r2SCAN+rVV10 run on Ba3SrTa2O9 (P-3m1) (remark: doubtful: it includes the strain energy of another functional's geometry) finished: formation energy from the elements = -3.37 eV per atom